1. HfS$_{2}$Cl$_{2}$, 2D sheet: HSE06 electron affinity 3.95 eV
2. SrMgSi (100) surface (space group Pnma), 15.5 Å thick film: r2SCAN+rVV10 electron affinity 4.21 eV